Formula; Space group; Case; Theory; Remark; Result
Sn2GeSi5; Cm; -; PET-OMAD-S (machine-learned potential); -; compression modulus 68 GPa
Mg4ZnO5; Immm; -; DFT-PBE; -; cell volume per atom 10 Å^3/atom
PtPdGe2; Pmn21; -; DFT-PBE; -; "electronic density of states near the Fermi level (within about 0.4 eV) 0.299 states/eV per atom; PtGe–PdGe mixing energy (Pnma endmembers as reference) -12.73 meV per atom"
diamond-cubic Ge; -; (001)-oriented surface, 5.7 Å thick hydrogen-passivated film; revPBE+D3(BJ); doubtful: it includes the strain energy of another functional's geometry; γ (relative to bulk and molecular H2) 0.958 J/m2
LuRbOS; R3m; -; DFT-PBE; -; "Hill shear modulus 33.76 GPa; Hill-averaged Young's modulus 84.71 GPa; stiffness matrix element C11 119.0 GPa; stiffness matrix element C12 39.96 GPa; stiffness matrix element C13 23.13 GPa"
BN; P-6m2; ultrathin sheet, 1L; DFT (r2SCAN); doubtful: it includes the strain energy of another functional's geometry; heat of formation -1.4 eV per atom
Sn2TiS6; C2/m; ultrathin sheet, 1L; DFT (LDA); -; energy of cleavage 0.2 J/m2
Hf3Se5S; -; As substitutional on S (As_S) in a sheet, 1/4 substitution; DFT (r2SCAN); doubtful; work function Φ 6.1 eV
α-TiCl3; R-3; sheet, 2 layers; HSEsol; -; net magnetization 0.2 μ_B/atom
L12 Fe3Ni; Pm-3m; -; DFT-PBEsol; -; net magnetization 1.5 μ_B/atom
In4Se3S; Cm; ultrathin sheet, 1L; r2SCAN+D4; doubtful; valence band maximum below the vacuum level 6.4 eV
Cd8Te6SeS; F-43m; -; LAK; -; Cd4Te3Se–Cd4Te3S mixing energy (P-43m endmembers as reference) 0.800 meV per atom
GeSi9; Cm; neutral Si vacancy defect (Vac_Si) (site 5 of 9), supercell of 30 atoms, under silicon-rich conditions; PET-OMAD-S (machine-learned potential); -; E_form 3.0 eV
Nb2Hf3C5; R-3m; -; DFT (r2SCAN); -; "unit-cell parameter a 3.231 Å; length of lattice vector c 39.64 Å"
Ti3ZrSi8; Cm; -; DFT (r2SCAN); -; electronic density of states near the Fermi level (within about 0.4 eV) 0.253 states/eV per atom
GeBiSbTe4; -; ultrathin sheet; DFT-PBE; doubtful; valence band maximum below the vacuum level 5.2 eV